Calculated properties

Within r2SCAN+rVV10, Cs2NaTaTe4 in C2/c is found to have a cell volume per atom of 43.6 Å3/atom. Zn4In3Al3Sb2N12 in P1 was studied in G0W0 from r2SCAN (with r2SCAN's spin-orbit coupling added), where its computed Eg^dir (G0W0+SOC) equals 2.07 eV and its computed direct QP gap minus fundamental QP gap (G_0W_0, SOC included) equals 0.00 eV. Within HSE06+D3, Cs6Sb2Se7 in P21 is found to have a magnetic moment of 0.00 μB per atom. ReRuAlSi2 in I4mm (temperature: 1200) was studied in PET-MAD, by classical dynamics, where its average linear CTE (300–1200 K, MD with a universal MLIP) equals 8.3 ppm/°C. X1-La2SiO5 (ion: Cu, by: interstitial, directions: 1) was studied in r2SCAN (on a learned potential's structures, which DFT didn't relax again where its forces were small, with any size correction from that potential's own relaxations), where its copper interstitial migration energy along the most favorable pathway equals 0.77 eV. Within r²SCAN, AgCd2AlO4 in I-4 is found to have a volumetric mass density of 6.12 g/cm^3, an energy relative to competing phases of 119 meV atom⁻¹ and an energy of cohesion of 4.10 eV atom⁻¹. Within r2SCAN0, KZn7Pd7NbF48 in P1 is found to have an E_f of -2.12 eV atom⁻¹. Within r2SCANh, Mg15BeSn15SiP32 in P-4 is found to have a volumetric mass density of 3.40 g/cm^3 and an energy relative to competing phases of 11 meV atom⁻¹. CsTcO4 in Pbcn was studied in r2SCAN+rVV10, where its computed Eg equals 3.98 eV. Within r2SCANh, Cu16Zn8HfGe7S32 in P-4 is found to have a volumetric mass density of 4.51 g/cm^3 and an energy relative to competing phases of 10 meV atom⁻¹. Within r²SCAN, ZrNiSiTe in P4/nmm is found to have a magnetic moment of 0.00 μB per atom. Within r²SCAN, CuZn2GaTe4 in I-42m is found to have a shear modulus G of 27 GPa and a Young's modulus E of 68 GPa. Li3Ga4AsTe6 in R3 was studied in HSE06, where its computed Eg equals 1.84 eV. Mo2Re3O2N8H5 in Cm was studied in the RPA on parting layers (on PBEsol's orbitals, with r2SCAN+rVV10's spacing and relaxation), where its exfoliation energy in the random phase approximation equals 52.0 meV/Å². NaTh2Ga2Ge2N2 in P-3m1 was studied in r2SCAN+rVV10, where its cell volume per atom equals 20.9 Å3/atom. CoNi3As8 in R-3 was studied in r²SCAN, where its compression modulus equals 129 GPa.